Computed values

| Crystal | Space group | Case | Theory | Volume [Å³ per atom] |
|---|---|---|---|---|
| IrOsLu$_{2}$ | Fm$\bar{3}$m | no spin | DFT (PBE) | 18.8 |
| TaTlF$_{6}$ | R$\bar{3}$m | - | r2SCAN meta-GGA | 16.9 |